Computed values

Calculations on the (112̄0) Au₃AgIn surface (space group P3m1) (6.9 Å thick layer) with PET-OMat-S (machine-learned potential) yield a surface energy γ of 0.63 J m⁻². Calculations on the (100) Ti₂SiGe surface (space group Pmn2₁) (5.5 Å thick layer) with rSCAN (remark: doubtful: it includes the strain energy of another functional's geometry) yield a surface energy γ of 1.74 J m⁻². With PET-MAD-S 1.6 (machine-learned potential), we obtain for the (010) SnGe₂SeTe₂ surface (space group P3m1) (4.2 Å thick layer) a surface energy γ of 0.22 J m⁻². Calculations on the (100) Pb₃S₂Se surface (space group Imm2) (4.3 Å thick layer) with PET-OMAD-S (machine-learned potential) (remark: doubtful) yield a surface energy γ of 0.26 J m⁻². Calculations on a (100)-oriented surface of umangite (Cu₃Se₂) (9.6 Å thick layer) with GGA-PBE yield a surface energy γ of 0.89 J m⁻². Calculations on the (101̄0) TaW₂ surface (space group P3̄m1) (7.9 Å thick layer) with PET-MAD-S 1.6 (machine-learned potential) yield a surface energy γ of 3.57 J m⁻². Calculations on the (11-20) surface of TiRh (space group P-6m2) (10.0 Å film) with PET-MAD-S 1.6 (machine-learned potential) yield a surface energy γ of 2.15 J m⁻². With r²SCAN, we obtain for the (101) surface of C16 Zr2Ni (space group I4/mcm) (6.1 Å film) (remark: doubtful: it includes the strain energy of another functional's geometry) a surface energy γ of 1.85 J m⁻². Calculations on the (112̄0) MgZnO₂ surface (space group P3m1) (6.5 Å thick layer) with GGA-PBEsol yield a surface energy γ of 1.24 J m⁻². Calculations on the (110) surface of CdBiS2Br (space group C2/m) (7.8 Å film) with GGA-PBE yield a surface energy γ of 0.22 J m⁻². Calculations on the (110) surface of tetragonal SiS2 (space group I-42d) (13.6 Å film) with GGA-PBE (remark: doubtful: it includes the strain energy of another functional's geometry) yield a surface energy γ of 0.59 J m⁻². Calculations on the (001) rock salt InN surface (11.6 Å thick layer) with revPBE (remark: doubtful: it includes the strain energy of another functional's geometry) yield a surface energy γ of 0.53 J m⁻². Calculations on the (110) MgAgAs-type TiPtGe surface (8.4 Å thick layer) with GGA-PBEsol yield a surface energy γ of 2.15 J m⁻². Experiment gives Pd (fcc, Fm-3m) a mean surface energy of 2.1 J/m². With DFT-LDA, we obtain for the (110) Pd surface (6.9 Å thick layer) a surface energy γ of 2.30 J m⁻². Calculations on the (110) Hf₂CN surface (space group P4/mmm) (6.8 Å thick layer) with GGA-PBE (remark: doubtful: it includes the strain energy of another functional's geometry) yield a surface energy γ of 1.59 J m⁻². With SevenNet-l3i5+D3(BJ) (machine-learned potential), we obtain for the (010) Zn₂SSe surface (space group Pmc2₁) (20.2 Å thick layer) a surface energy γ of 0.56 J m⁻². With DFT-LDA, we obtain for the (11-20) surface of MgTiB4 (space group P6/mmm) (6.0 Å film) a surface energy γ of 3.74 J m⁻². With revPBE, we obtain for the (101) CoNiSi₄ surface (space group P4/mmm) (12.3 Å thick layer) (remark: doubtful: it includes the strain energy of another functional's geometry) a surface energy γ of 1.27 J m⁻². Calculations on the (010) MgSn₂O₃ surface (space group P2₁/m) (4.0 Å thick layer) with PET-OMAD-S (machine-learned potential) yield a surface energy γ of 0.23 J m⁻². With GGA-PBE, we obtain for the (112̄0) GeSi₄C surface (space group P3m1) (3.6 Å thick layer) (remark: doubtful: it includes the strain energy of another functional's geometry) a surface energy γ of 0.82 J m⁻². With SevenNet-0 (machine-learned potential), we obtain for the (100) RuCuAl₄ surface (space group P4/nmm) (8.3 Å thick layer) a surface energy γ of 1.04 J m⁻². In experiments on Co (Fm-3m), the mean surface energy is 2.282 J/m² (high temperature, near melting point). With MACE-MPA-0 (machine-learned potential), we obtain for the (111) surface of Co (space group Fm-3m) (6.0 Å film) a surface energy γ of 2.26 J m⁻². Calculations on the (112̄0) rhombohedral LiNbO₃ surface (space group R3c) (5.1 Å thick layer) with SevenNet-l3i5 (machine-learned potential) yield a surface energy γ of 0.75 J m⁻². Calculations on the (112̄0) Hg₅SSe₄ surface (space group R3m) (6.5 Å thick layer) with GGA-PBEsol yield a surface energy γ of 0.23 J m⁻². With GGA-PBEsol, we obtain for a (110)-oriented surface of tetrataenite (NiFe) (10.5 Å thick layer) a surface energy γ of 2.81 J m⁻². Calculations on the (010) CdZnSe₂ surface (space group Pmc2₁) (21.6 Å thick layer) with DFT-LDA yield a surface energy γ of 0.43 J m⁻². With MACE-MPA-0+D3(BJ) (machine-learned potential), we obtain for the (100) surface of In2O3 (space group Pbcn) (16.0 Å film) a surface energy γ of 1.41 J m⁻². With PW91, we obtain for the (010) surface of TiCrH (space group Amm2) (8.0 Å film) (remark: doubtful: it includes the strain energy of another functional's geometry) a surface energy γ of 2.18 J m⁻². Calculations on the (100) surface of SnSi2CGe2 (space group Imm2) (3.6 Å film) with GGA-PBE (remark: doubtful: it includes the strain energy of another functional's geometry) yield a surface energy γ of 0.58 J m⁻². As measured, Nb (Im-3m) has a mean surface energy of 2.1 J/m² (high temperature, near melting point). Calculations on the (111) Nb surface (12.3 Å thick layer) with r²SCAN (remark: doubtful: it includes the strain energy of another functional's geometry) yield a surface energy γ of 2.50 J m⁻². With AM05, we obtain for the (100) NiPdSi₂ surface (space group Pmn2₁) (5.1 Å thick layer) (remark: doubtful: it includes the strain energy of another functional's geometry) a surface energy γ of 1.81 J m⁻². With r²SCAN, we obtain for the (100) Pb₅Se₄Te surface (space group C2/m) (12.6 Å thick layer) (remark: doubtful: it includes the strain energy of another functional's geometry) a surface energy γ of 0.42 J m⁻².